GW (G₀W₀@r2SCAN) predicts that Mg$_4$CdHgSe$_6$ [P1] has a calculated band gap of 2.88 eV.